Ga2LuAlO6 in R3, #146, +2% uniaxial strain along [0001], other dimensions held by RPBE => theoretical smallest direct gap 3.414 eV